{"compound": "substitutional nitrogen impurity (N_O) in low-density (5.53 g cm⁻³) amorphous InGaZnO₄", "system": "O site, original bond lengths Zn–O 1.82 Å, Ga–O 1.90 Å, In–O 2.21 and 2.49 Å", "method": "HISS", "remark": "a learned potential made the glass; not checked against measurements, and a related check on crystals missed; one site in one model", "ΔE for filling V_O with ½N₂ (q = 0 → -1, EF = E_CBM, negative if favorable) [eV]": -0.92, "ΔE for filling V_O with ½N₂ (q = +2 → -1, EF = E_CBM, negative if favorable) [eV]": -1.94}